| Formula | Space group | Case | Method | Bulk modulus B_0 [GPa] |
|---|---|---|---|---|
| LaIrGe | I41md | on the lattice of LaAlGe | DFT-r2SCAN | 96 |